First-principles data

At the r²SCAN+rVV10, from the Fermi surface level, Lu7Ni2Te2 [Imm2] shows a mean intraband plasma frequency of 2.18 eV.

At the r²SCAN+rVV10, from the Fermi surface level, KPd3Bi2Te2 [P-3m1] shows a mean intraband plasma frequency of 2.80 eV.

According to r²SCAN+rVV10, from the Fermi surface, LiSc3Zn8 [Pmmm] has a mean intraband plasma frequency of 4.04 eV.

At the r²SCAN, from the Fermi surface level, Mn2AlH [I-4m2] shows a mean intraband plasma frequency of 2.25 eV.

According to r²SCAN+rVV10, from the Fermi surface, Y3IrI3 [P6_3/mcm] has a mean intraband plasma frequency of 1.43 eV.

According to r²SCAN+rVV10, from the Fermi surface, HfCuSi2 [P4/nmm] has a mean intraband plasma frequency of 4.50 eV.

According to r²SCAN, from the Fermi surface, Na2Au [I4/mcm] has a mean intraband plasma frequency of 5.76 eV.

At the r²SCAN+rVV10, from the Fermi surface level, TiW2NiB3 [Cmcm] shows a mean intraband plasma frequency of 3.79 eV.

According to r²SCAN, from the Fermi surface, Ti2NbSi [I-4] has a mean intraband plasma frequency of 1.21 eV.

At the r²SCAN, from the Fermi surface level, LuPt2Te6 [P-3m1] shows a mean intraband plasma frequency of 2.70 eV.

According to r²SCAN, from the Fermi surface, Ca2Pt3Si [R-3m] has a mean intraband plasma frequency of 4.92 eV.

At the r²SCAN, from the Fermi surface level, Mo2MnB4 [Immm] shows a mean intraband plasma frequency of 3.38 eV.

At the r²SCAN, from the Fermi surface level, MnRhAs [P-62m] shows a mean intraband plasma frequency of 2.43 eV.

According to r²SCAN+rVV10, from the Fermi surface, CsAu2Cd2 [I4/mmm] has a mean intraband plasma frequency of 4.71 eV.

At the r²SCAN, from the Fermi surface level, Sr3Al2Ge2 [Immm] shows a mean intraband plasma frequency of 2.32 eV.

According to r²SCAN+rVV10, from the Fermi surface, TaS3 [P2_1/m] has a mean intraband plasma frequency of 5.15 eV.

According to r²SCAN, from the Fermi surface, YCoIn5 [P4/mmm] has a mean intraband plasma frequency of 4.38 eV.

According to r²SCAN+rVV10, from the Fermi surface, Ti2Au3Cd2 [I4/mmm] has a mean intraband plasma frequency of 4.63 eV.

At the r²SCAN, from the Fermi surface level, Rh2Sn3 [P-3m1] shows a mean intraband plasma frequency of 4.11 eV.

At the r²SCAN, from the Fermi surface level, Na2BiSb [Fm-3m] shows a mean intraband plasma frequency of 8.46 eV.

According to PBE, from the Fermi surface, ZrFeSi [Pnma] has a mean intraband plasma frequency of 2.12 eV.

According to r²SCAN, from the Fermi surface, ScOsB2 [Pnma] has a mean intraband plasma frequency of 2.03 eV.

According to r²SCAN, from the Fermi surface, HfNbSb [Pnma] has a mean intraband plasma frequency of 3.13 eV.

At the r²SCAN, from the Fermi surface level, MnOsAs [P-62m] shows a mean intraband plasma frequency of 3.13 eV.

At the r²SCAN, from the Fermi surface level, NiBi2 [C2/m] shows a mean intraband plasma frequency of 4.11 eV.

At the r²SCAN, from the Fermi surface level, TcAs [Pnma] shows a mean intraband plasma frequency of 3.13 eV.

According to r²SCAN, from the Fermi surface, Sc6RhTe2 [P-62m] has a mean intraband plasma frequency of 1.99 eV.

At the r²SCAN, from the Fermi surface level, Y2Mg2Ru [I4/mmm] shows a mean intraband plasma frequency of 4.45 eV.

At the r²SCAN, from the Fermi surface level, AcPaPt2P2 [P-3m1] shows a mean intraband plasma frequency of 1.83 eV.

According to r²SCAN+rVV10, from the Fermi surface, Ba4CdSn6 [P-6m2] has a mean intraband plasma frequency of 1.67 eV.

At the r²SCAN, from the Fermi surface level, SrPd3B2 [P6/mmm] shows a mean intraband plasma frequency of 4.49 eV.

According to r²SCAN, from the Fermi surface, ThMn2AlSi2 [Cmmm] has a mean intraband plasma frequency of 2.74 eV.